Computed values

At the WC level, SnCSi6 (space group Pmm2) shows an electronic density of states near the Fermi level (within about 0.4 eV) of 0.125 states/eV per atom.
According to HISS, In₃Al₂GaP₆ (space group C2/m, no. 12) has a cell volume per atom of 18.2 A^3/atom.
According to HSE06, Au₃SbSe₄ (space group P4̄3m, no. 215) has a minimum optical phonon frequency ω_min at the Γ point (imaginary modes negative) of -28.65 1/cm.
At the BEEF-vdW level, InScB₂Sb₄ (space group I4̄2m, no. 121) shows a cell volume per atom of 25.4 A^3/atom.
According to PBEsol+D3(BJ), Hg3SSe2 (space group I-4m2) has a calculated Eg of 0.00 eV.
According to SevenNet-0 (machine-learned potential), SrNi (space group P6₃/mmc, no. 194) has an E_form of 0.01 eV/atom.
At the r2SCAN level, Zn₃Se₂O (space group Cmc2₁, no. 36) shows a mass per unit volume of 5.593 g/cm^3, a nearest-neighbor distance averaged over all atoms of 2.145 Å, a unit cell dimension a of 11.35 Å, a b-axis lattice constant of 6.374 Å, a c-axis length of 6.078 Å and a mean nearest-neighbour (NN) distance of oxygen for a coordination number of 4 of 2.000 Å.
According to PET-MAD-S 1.6+D3(BJ) (machine-learned potential), NaMg4Sb3 (space group R-3m) has an E_form of -0.57 eV/atom.
At the r2SCAN level, Al₃PAs₂ (space group P6₃mc, no. 186) (-1% axial strain in the [11̄00] direction) shows a unit cell dimension a of 3.930 Å, a c-axis length of 19.55 Å, a mass per unit volume of 3.303 g/cm^3, a nearest-neighbor distance averaged over all atoms of 2.406 Å, a distance from arsenic to the closest atom in its first coordination shell of 2.428 Å and a longest As bond length in the first coordination shell of 2.464 Å.
According to mBEEF, Sc₃HfGa₂C₂ (space group P3m1, no. 156) has an electronic density of states near the Fermi level (within about 0.2 eV) of 0.411 states/eV per atom.
According to LDA (VWN), TaPt3 (space group Pm-3m) has an electronic density of states near the Fermi level (within about 0.2 eV) of 1.298 states/eV per atom and a mean Fermi velocity ⟨vF⟩ of 2.517 10⁵ m/s.
At the r2SCAN+SOC level, Ca₄SnTe₅ (space group I4/mmm, no. 139) shows a calculated Eg of 0.73 eV.